Calculated properties

As3In8PSb4 in Pm by r²SCAN+D3(BJ)-ATM -> computed HOMO-LUMO energy gap ΔEHL 0.000 eV
AsSc in P63/mmc, neutral scandium vacancy, 32 atoms per supercell by mBEEF -> density of electronic states g(E) within roughly 0.4 eV on either side of the Fermi level 0.266 states/eV per atom
AuCuIn2Sn4 in P3m1, neutral tin on the copper site, 32 atoms per supercell, pure elements as reference by optB86b-vdW (remark: doubtful: it includes the strain energy of another functional's geometry) -> defect formation energy 0.38 eV
BY in Cmcm by PBEsol -> density of electronic states g(E) within roughly 0.2 eV on either side of the Fermi level 0.670 states/eV per atom, average vF 4.162 10⁵ m/s
O4TiW in P21, neutral titanium on the tungsten site, 24 atoms per supercell by PBEsol -> density of electronic states g(E) within roughly 0.4 eV on either side of the Fermi level 0.412 states/eV per atom
K3O9ScTa2 in P-3m1 by PBEsol -> density of electronic states g(E) within roughly 0.4 eV on either side of the Fermi level 0.562 states/eV per atom, polycrystalline shear modulus in the Voigt-Reuss-Hill approximation 85.24 GPa, Hill-averaged Young's modulus 214.8 GPa, C11 255.9 GPa, C12 84.24 GPa, C13 106.2 GPa
Ca2Bi2O7 in Imma, As substituting for Bi (site 1 of 2), 1 in 8 by HISS -> computed largest eigenvalue gap in the neighborhood of the Fermi level 2.309 eV, computed HOMO-LUMO energy gap ΔEHL 2.309 eV
Te4VZr2 in C2/m by PET-OMat-S (machine-learned potential) (remark: without LO-TO splitting) -> highest phonon wavenumber at q = 0 (without LO–TO splitting) 213 1/cm